ordered CuTe0.5Se0.5 (P-6m2, No. 187), (11-20) slab, film 10.1 angstroms in thickness | DFT-PBE | DOS near EF (about ±0.2 eV): 0.606 states/eV per atom
ordered PtGe0.5Si0.5 (Pmn2_1, No. 31) | DFT-PBE | DOS near EF (about ±0.2 eV): 0.243 states/eV per atom
ZrGeSi (F222, No. 22), (110) slab, film 6.6 angstroms in thickness | DFT (LDA) | surface energy: 2.13 J m⁻²
LaNi2Si2 (I4/mmm, No. 139), (100) slab, film 6.1 angstroms in thickness | SevenNet-0 (machine-learned potential) | surface energy: 1.11 J m⁻²
PtCuAl2 (P2_1, No. 4) | DFT-PBEsol | DOS near EF (about ±0.2 eV): 0.256 states/eV per atom
GeCr2SiTe6 (R3), sheet, 2 layers | PBE+D3(BJ) | ionization potential: 4.90 eV
Zr3GeO8 (Cmmm, No. 65), substitutional antimony on the zirconium site (SbZr) (site 1 of 2), 1 of 12 replaced | DFT-PBEsol | a-axis length: 6.704 Å | b: 6.735 Å | lattice constant c: 6.325 Å | average distance from the impurity site to the 6 nearest atoms: 2.077 Å | change in cell volume per atom: 0.187 %
ordered Mo0.5W0.5S2 (P-6m2, No. 187), neutral molybdenum-on-sulfur antisite (MoS) (next to 3 Mo), biaxially strained by -1% in the (0001) plane, cell of 24 atoms | rev-vdW-DF2 | mean outward relaxation of the nearest neighbours around the defect: -0.035 Å | maximum host-atom displacement Δr_max: 0.061 Å